According to HSE06 hybrid DFT, the (100) rock-salt CaTe surface (Fm-3m) (terminated by CaTe over CaTe, from the bulk band edges) has a VBM depth below vacuum of 5.01 eV.
According to r2SCAN+rVV10 with HSE06 band edges, fluorine at the selenium position (FSe) in triclinic ZnIn2Se2S2 (P1) (Wyckoff position 1a at (0.13, 0.64, 0.73), chemical potentials most favourable to the defect) (remark: further charges may be stable) has a defect formation energy of the +1 charge state for EF at the valence band edge of -0.08 eV and a defect formation energy of the -1 charge state for EF at the valence band edge of 2.98 eV.
At the r2SCAN+rVV10 level, the (010) triclinic C14H13AgBF4N5 surface (P-1) (terminated by H (out of HF) over F, F (out of HF) and H) shows a cleavage energy of 18.6 meV Å⁻² and an isotropic part of the surface stress tensor (positive for tension) of 0.0 N/m.
At the r2SCAN meta-GGA level, the (001) tetragonal Zr2Ag surface (I4/mmm) (terminated by Ag over Zr and, on the other side, terminated by Zr over Zr) shows an average surface energy of the two slab faces of 1.37 J/m² and a directionally averaged mean tensile surface stress f of 1.7 N/m.
At the r2SCAN with HSE06 band edges level, O vacancy in LaAsO4 (I41/a) (in the growth that favours it most) (remark: further charges may be stable) shows a defect formation energy of the +2 charge state for EF at the valence band edge of -4.25 eV, a defect formation energy of the +1 charge state for EF at the valence band edge of -1.30 eV and a defect formation energy of the 0 charge state for EF at the valence band edge of 0.67 eV.
According to r2SCAN meta-GGA, the (101) orthorhombic Hf2Ni3Si4 surface (Cmce) (terminated by Hf over Si) has an electron work function of 4.45 eV.
At the HSE06 hybrid DFT level, Sn_i diffusion in rhombohedral LiTaO3 (charge state +4) (remark: In r2SCAN the search met a form with two or more host atoms on other elements' sites, 2.0 eV under the path's top) shows a three-dimensional migration energy of 4.04 eV.
According to DD-RSH-CAM, the fluorine vacancy (VF) in triclinic Ba(PF6)F (P-1) (Wyckoff site 2i, x = 0.28, y = 0.59, z = 0.59) has a (+/−) transition level above the valence band of 8.50 eV and a (+/−) transition level below the conduction band of 4.30 eV.
According to r2SCAN meta-GGA, the (131) orthorhombic Sc2CrC3 surface (Pbam) (terminated by C over CrC2) has a m_loc of the uppermost Cr sites of 2.23 μB.
At the r2SCAN meta-GGA level, the (101) tetragonal Ce5Tl3 surface (I4/mcm) (terminated by Ce over Ce) shows an electron work function of 2.78 eV.
According to r2SCAN with HSE06 band edges, the selenium vacancy (VSe) in orthorhombic Mg3SeS2 (Immm) (remark: further charges may be stable) has a number of unpaired electrons in the +2 charge state of 0.00, a number of unpaired electrons in the +1 charge state of 1 and a number of unpaired electrons in the 0 charge state of 0.00.
At the r2SCAN meta-GGA level, the (100) tetragonal CuAgZn2 surface (P4/mmm) (terminated by CuAg over 2 Zn and, on the other side, terminated by 2 Zn over CuAg) shows an average surface energy of the two slab faces of 1.37 J/m² and a directionally averaged mean tensile surface stress f of 0.9 N/m.
At the r2SCAN meta-GGA level, the (0001) hexagonal ZrCuGa surface (P63/mmc) (terminated by half a layer of Zr over CuGa) shows a surface energy γ of 1.88 J/m².
According to r2SCAN meta-GGA, the (110) tetragonal Th2Ag surface (I4/mcm) (terminated by Th over 2 Ag) has an electron work function of 3.23 eV.
According to r2SCAN+rVV10 with HSE06 band edges, interstitial H in SrS3 (Aea2) has a (0/−) acceptor level above the valence band of 0.30 eV and a (0/−) acceptor level below the conduction band of 1.73 eV.
At the r2SCAN meta-GGA level, the (10-14) rhombohedral HfNbC2 surface (R-3m) (terminated by HfNbC2 over HfNbC2) shows an electron work function of 3.57 eV.